First-principles data

According to r2SCAN+D3(BJ), a KRhTe2(10-10) slab (#164) (17.7 Å film) has an ionization energy of 4.1 eV.

According to mBEEF, a Ga2AlNAs2(010) slab (#8) (5.6 Å film) has an ionization energy of 5.6 eV.